{"compound": "VCuRb2S4", "space_group": "No. 70", "system": "at T = 300 K", "method": "r2SCAN+rVV10", "single-grain lattice thermal conductivity κl (a axis, 100 nm grain) [W m⁻¹ K⁻¹]": 2.1, "lattice thermal conductivity κL of an individual 100 nm crystallite along the b axis [W m⁻¹ K⁻¹]": 0.67, "lattice thermal conductivity along the c axis within a single 100 nm grain [W m⁻¹ K⁻¹]": 0.41}
{"compound": "tricalcium dibismuthide (Ca3Bi2)", "space_group": "No. 164", "system": "at T = 300 K", "method": "r2SCAN+rVV10", "single-grain lattice thermal conductivity κl (a axis, 100 nm grain) [W m⁻¹ K⁻¹]": 1.2, "lattice thermal conductivity κL of an individual 100 nm crystallite along the b axis [W m⁻¹ K⁻¹]": 1.2, "lattice thermal conductivity along the c axis within a single 100 nm grain [W m⁻¹ K⁻¹]": 1.6}
{"compound": "PrKF4", "space_group": "No. 62", "system": "at T = 300 K", "method": "DFT (r2SCAN)", "single-grain lattice thermal conductivity κl (a axis, 100 nm grain) [W m⁻¹ K⁻¹]": 1.9, "lattice thermal conductivity κL of an individual 100 nm crystallite along the b axis [W m⁻¹ K⁻¹]": 3.3, "lattice thermal conductivity along the c axis within a single 100 nm grain [W m⁻¹ K⁻¹]": 1.2}
{"compound": "Mg4Te3Se", "space_group": "R3m", "system": "at 300 K", "method": "r2SCAN+rVV10", "single-grain lattice thermal conductivity κl (a axis, 100 nm grain) [W m⁻¹ K⁻¹]": 5.4, "lattice thermal conductivity κL of an individual 100 nm crystallite along the b axis [W m⁻¹ K⁻¹]": 5.4, "lattice thermal conductivity along the c axis within a single 100 nm grain [W m⁻¹ K⁻¹]": 3.5}
{"compound": "Na3LiPb2O6", "space_group": "C2/m", "system": "at 300 K", "method": "DFT (r2SCAN)", "single-grain lattice thermal conductivity κl (a axis, 100 nm grain) [W m⁻¹ K⁻¹]": 2.0, "lattice thermal conductivity κL of an individual 100 nm crystallite along the b axis [W m⁻¹ K⁻¹]": 2.0, "lattice thermal conductivity along the c axis within a single 100 nm grain [W m⁻¹ K⁻¹]": 1.4}
{"compound": "SrNi3(CO3)4", "space_group": "R32", "system": "at 600 K", "method": "r2SCAN+U", "single-grain lattice thermal conductivity κl (a axis, 100 nm grain) [W m⁻¹ K⁻¹]": 1.5, "lattice thermal conductivity κL of an individual 100 nm crystallite along the b axis [W m⁻¹ K⁻¹]": 1.5, "lattice thermal conductivity along the c axis within a single 100 nm grain [W m⁻¹ K⁻¹]": 1.4}
{"compound": "TlCuPO4", "space_group": "C2/c", "system": "at 300 K", "method": "DFT (r2SCAN)", "single-grain lattice thermal conductivity κl (a axis, 100 nm grain) [W m⁻¹ K⁻¹]": 0.93, "lattice thermal conductivity κL of an individual 100 nm crystallite along the b axis [W m⁻¹ K⁻¹]": 1.4, "lattice thermal conductivity along the c axis within a single 100 nm grain [W m⁻¹ K⁻¹]": 0.60}
{"compound": "CrSiSe3", "space_group": "No. 148", "system": "at T = 300 K", "method": "r2SCAN+rVV10", "single-grain lattice thermal conductivity κl (a axis, 100 nm grain) [W m⁻¹ K⁻¹]": 11, "lattice thermal conductivity κL of an individual 100 nm crystallite along the b axis [W m⁻¹ K⁻¹]": 11, "lattice thermal conductivity along the c axis within a single 100 nm grain [W m⁻¹ K⁻¹]": 0.88}